Computed values

* RbCoH4 [C2/m, no. 12]: DFT (r2SCAN) magnitude of C_Q(Co) 101 MHz, max. NQR freq. (Co) 21.6 MHz